Calculated properties

Within DFT-r2SCAN, Lu2OSeF2 in R-3m (+2% biaxial strain in the (11-20) plane) (remark: without LO-TO splitting) is found to have a highest-frequency Γ mode without LO–TO splitting of 527 1/cm.